First-principles data

Q: What does PBE give for InGa2Al3N6 in #8 (+1.2% equibiaxial strain in (010)) (remark: doubtful)?
A: The hole mass (harmonic mean over directions) is 0.640 m_e.

Q: What does PBE give for ordered MgSe0.75Te0.25 in #8 (remark: doubtful)?
A: The hole mass (harmonic mean over directions) is 0.539 m_e.

Q: What does PBEsol give for K2VNbO6 in #225 (remark: doubtful)?
A: The hole mass (harmonic mean over directions) is 1.418 m_e.

Q: What does optB88-vdW give for SiO2 (silica) in #5 (-3% [010] uniaxial strain, lateral dimensions fixed) (remark: doubtful)?
A: The hole mass (harmonic mean over directions) is 4.926 m_e.

Task: estimate the PBEsol result for ordered In0.5GaAl0.5O3 in #8 (+3% [010] uniaxial strain, lateral dimensions fixed) (remark: doubtful).
Answer: hole mass (harmonic mean over directions) 0.856 m_e

Q: What does PBEsol give for ordered Hf0.75Zr0.25Se2 in #121?
A: The hole mass (harmonic mean over directions) is 0.265 m_e.

Task: estimate the LDA result for Sc4YInN6 in Pm.
Answer: hole mass (harmonic mean over directions) 0.392 m_e

Task: estimate the r2SCAN+D4 result for A-type lanthanum oxide (+1.5% biaxial strain parallel to (10-10), zero out-of-plane strain) (remark: doubtful).
Answer: hole mass (harmonic mean over directions) 2.051 m_e

Q: What does PBEsol give for GaYN2 in #160?
A: The hole mass (harmonic mean over directions) is 2.208 m_e, the shear modulus (Hill average) is 23.07 GPa, the Young's modulus (Hill average) is 65.30 GPa, the elastic constant C11 is 191.8 GPa and the elastic constant C12 is 84.18 GPa.

Q: What does PBE give for Mg2ZnO3 in #12 (-1% equibiaxial strain in (010))?
A: The hole mass (harmonic mean over directions) is 1.361 m_e, the energy relative to the unstrained cell is 2.250 meV/atom and the mean in-plane stress, positive in tension is -3.457 GPa.

Task: estimate the mBJ result for Si3GeAs4SeO in #1.
Answer: hole mass (harmonic mean over directions) 0.349 m_e

Task: estimate the PBE result for Ti2Ni2AlP in R3m.
Answer: hole mass (harmonic mean over directions) 0.700 m_e